Calculated properties

## single Co adatom on a coherently strained Rh bilayer on a substrate of Ru(0001)
RPBE results
remark: not checked against measurements; the added element's arrangement is assumed
hopping diffusion barrier in the easiest direction: 0.224 eV

## amorphous Ga-Zn oxide (Ga:Zn = 1:1), O atom (bonded to 2 Ga and 1 Zn; 3.38 Å from the defect) at interstitial H (charge -1; as H on metal; nearest metals Zn at 1.6 Å, Zn at 1.8 Å, Ga at 2.9 Å, Zn at 3.2 Å and Zn at 3.3 Å)
r²SCAN results
remark: such values missed their lab check; a learned potential made the glass; usually not the lowest form at this charge
quadrupole coupling C_Q of ¹⁷O: 5.70 MHz
field-gradient asymmetry η: 0.55

## α-quartz SiO₂, pair made of hydrogen in an interstitial position and sulfur on the oxygen site, N↑ − N↓ equivalent to 0 μB at q = +1 and 1 μB at q = 0, higher-lying local minimum at q = 0
r2SCAN + one-dimensional multiphonon theory with HSE06 coupling results
remark: one charge is never the lowest (negative U); one vibration describes it poorly; such values missed their lab check badly, and real capture can be far faster
direct multiphonon capture cross-section at 300 K (hole capture at charge 0): 2.1e-17 cm²

## Os adatom on Ir(100)
r2SCAN+rVV10 results
distance to the nearest Ir atom (at the easiest hop's saddle): 2.32 Å
height above the clean surface's outermost atom (at the easiest hop's saddle): 1.83 Å
Bader charge (at the easiest hop's saddle): 0.18 e
magnitude of its Hirshfeld spin moment (at the easiest hop's saddle): 1.95 μB

## a free-standing (-111) film of 6 cation layers cut from monoclinic (P21/c) HfO2, with 2 H2O taken up on each face, doped with 2 N for O and 1 O vacancy per 44 Å² cell, dopants in the second cation layer
one-shot HSE06 on r2SCAN+rVV10 orbitals and geometries results
remark: not checked against measurements; sensitive to the arrangement of H; the k-mesh can miss a band edge
ionisation energy (face near the dopants): 7.05 eV
ionisation energy (far face): 6.73 eV
electron affinity (face near the dopants): 2.50 eV
electron affinity (far face): 2.18 eV
calculated band gap (counting any surface states): 4.55 eV

## diffusion of the pair of substitutional Mo and a vacancy on Al sites along the Σ3 (112)[1-10] symmetric tilt grain boundary in CsCl-type IrAl
GGA-PBEsol results
remark: not checked against measurements; a path might leave an antisite behind; not relaxed in its magnetic state
migration barrier (along [11-1]): 3.94 eV
migration barrier in the easiest direction minus the bulk's: -0.75 eV
migration barrier in the easiest direction minus the bulk's, plus the segregation energy: -1.47 eV

## adsorbed Ag monomer on the clean (0001) surface of beta-Si₃N₄
GGA-PBEsol results
remark: the same calculation in r2SCAN+rVV10 missed its lab check on metal adatoms; it lies within the top layers, so is no ordinary adatom; the surface is metastable, as it has a lower form
adsorption energy from the free atom (negative if bound): -2.422 eV

## 8-formula-unit BaTiO₃ perovskite supercell with 1 La substituted for Ba and 1 Ga for Ti, one quasirandom arrangement, vanishing stress tensor, sp. gr. R3m
r2SCAN+rVV10 results
remark: not checked against measurements
mean bond length of Ba: 2.824 Å
shortest bond of Ba: 2.755 Å
effective coordination number of Ba: 11.9
largest displacement of Ba from its ideal site: 0.08 Å
mean bond length of La: 2.708 Å
shortest bond of La: 2.574 Å

## aqueous-phase scission of the molybdenum–oxygen bond in MoO₂(OH)-OMoO₂OH (a molecular model for MoO₃) by H₃PO₄, with 3 extra explicit water molecules and 1 M etchant, route where the new group first attaches to the metal
PBE0-D3(BJ)/SMD//B3LYP-D4 results
remark: this method missed its lab check; includes the metal's uptake of water; the metal may hold too few waters; forms with a further bridge, which can be much lower, were left out
Gibbs energy of the first transition state relative to the separated reactants (Mo-O forms and H transfer, 25 °C): 18.4 kJ/mol
Gibbs energy of the intermediate relative to the separated reactants (with the bond whole and a new group other than water on the metal, 25 °C): -16.3 kJ/mol
Gibbs energy of the second transition state relative to the separated reactants (Mo-O breaks, 25 °C): 15.2 kJ/mol
Gibbs energy of the product complex relative to the separated reactants (25 °C): 1.2 kJ/mol

## vapor-phase conversion of Al(CH₃)₂Cl to Al(N(CH₃)₂)(CH₃)Cl by protonolysis with HN(CH₃)₂ (byproduct CH₄)
CCSD(T)//ωB97X-D3(BJ) results
reaction enthalpy at 298 K: -98.3 kJ/mol

## bcc Mo Σ5 (001) twist grain boundary containing Ca, one impurity atom per 0.99 nm²
RPBE results
remark: the same calculation in r2SCAN missed its lab check
segregation energy from a substitutional site in bulk Mo (negative if bound) (most stable site): -1.03 eV

## bond-breaking step Al(CH₃)₂Cl* → Al(CH₃)Cl* + CH₃* on Al/Ni-terminated NiAl(110) with a pre-adsorbed iPr-dad layer of 1.2 nm⁻², 1.64 nm² cell, iPr-dad: 1,4-diisopropyl-1,4-diazabutadiene
harmonic transition-state theory on RPBE//rev-vdW-DF2 results
remark: may be too fast, as any rise to the separated fragments isn't counted; the reactant is unbound in this method, so this means little
log10 of the forward rate constant in s⁻¹ (200 °C): 7.7
log10 of the forward rate constant in s⁻¹ (300 °C): 8.5
log10 of the forward rate constant in s⁻¹ (400 °C): 9.1

## aqueous cleavage of the Si-Si bond of SiF₃-SiH₂PH₂ (a cluster model of phosphorus-doped silicon) by HF₂⁻, 3 additional explicit water molecules, 1 M etchant, associative mechanism
LC-ωPBE-D3(BJ)/SMD//B3LYP-D4 results
remark: this method missed its lab check
Gibbs energy barrier at 25 °C (largest rise from the reactants or any minimum reached first): 74.3 kJ/mol
log10 of the Eyring rate per bond in s⁻¹ (25 °C, 1 mol/L of etchant): -0.2

## amorphous In-Ga-Zn oxide (In:Ga:Zn = 3:1:1), In atom (bonded to 5 O at 2.11 to 2.26 Å), defect-free, quenched sample 6
r2SCAN with semicore states results
remark: such values missed their lab check, which had only other elements; a learned potential made the glass
quadrupole coupling C_Q of ¹¹⁵In: 370 MHz

## MgZn3Se4 (space group P-43m), Au on Mg's site, an ordered alloy, with the pure elements as reservoirs
r2SCAN with HSE06 band edges results
remark: not checked against measurements
formation energy with Fermi level in mid gap: 3.64 eV
most stable charge with Fermi level in mid gap: -1 e

## the reaction Hf(HF)(NH)F3* → Hf(NH)F3* + HF* on Hf/N-terminated HfN(100)
RPBE//rev-vdW-DF2 results
remark: freeing the products takes more than this barrier; a reactant or product has no intact minimum
activation barrier from the adsorbed reactant: 0.21 eV